DFT results

## GaPO4 in C2221
r²SCAN results
per-atom electron population of the occupied O(2p) states: 5.0
occupied O 2p band centre relative to the VBM: -2.44 eV

## Ba₂MnPt₄Sn₃ in P4̄m2
r²SCAN results
per-atom electron population of the occupied Ba(5p) states: 6.0
occupied Ba 5p band centre relative to EF: -13.41 eV
per-atom electron population of the occupied Mn(3d) states: 5.4
occupied Mn 3d band centre relative to EF: -3.51 eV
per-atom electron population of the occupied Pt(5d) states: 9.2
occupied Pt 5d band centre relative to EF: -3.22 eV

## Dy₃FeO₆ in Cmc2₁
r2SCAN+U results
per-atom electron population of the occupied Dy(5d) states: 1.2
occupied Dy 5d band centre relative to the VBM: -2.54 eV
per-atom electron population of the occupied Fe(3d) states: 5.7
occupied Fe 3d band centre relative to the VBM: -4.97 eV
per-atom electron population of the occupied O(2p) states: 5.0
occupied O 2p band centre relative to the VBM: -1.96 eV

## CoP₂RhSr in I4̄m2
r²SCAN results
per-atom electron population of the occupied Co(3d) states: 7.9
occupied Co 3d band centre relative to EF: -2.41 eV
per-atom electron population of the occupied Rh(4d) states: 8.4
occupied Rh 4d band centre relative to EF: -3.85 eV
per-atom electron population of the occupied P(3p) states: 3.9
occupied P 3p band centre relative to EF: -4.38 eV